## freestanding (111) film of cubic-phase CeO<sub>2</sub> (fluorite, space group Fm-3m) with a thickness of 5 cation layers, with 5 adsorbed H<sub>2</sub>O per face in a 51 Å² surface unit cell
one-shot HSE06 on r2SCAN+rVV10 orbitals and geometries results
remark: not checked against measurements
energy relative to the bulk cubic (fluorite, Fm-3m) phase and free H2O at 0 K: -57.3 meV per cation